First-principles data

gaseous MoCl5(NCO) (name: pentachloro(isocyanato)molybdenum) was studied in ωB97X-D3(BJ), where its shortest center-to-ligand Mo-Cl distance equals 2.261 Å, its maximum centre-to-ligand Mo–Cl distance equals 2.305 Å, its Mo-N internuclear distance equals 1.909 Å, its minimum Cl-Mo-Cl angle equals 85 deg, its largest angle subtended at Mo by two Cl atoms equals 180 deg and its minimum Cl-Mo-N angle equals 85 deg. gaseous MoCl4(OMe)⁻ (triplet, anion of: tetrachloro(methoxo)molybdenum) was studied in ωB97X-D3(BJ), where its shortest center-to-ligand Mo-Cl distance equals 2.294 Å, its maximum centre-to-ligand Mo–Cl distance equals 2.412 Å, its Mo-O internuclear distance equals 1.849 Å, its minimum Cl-Mo-Cl angle equals 89 deg, its largest angle subtended at Mo by two Cl atoms equals 179 deg and its minimum Cl-Mo-O angle equals 90 deg.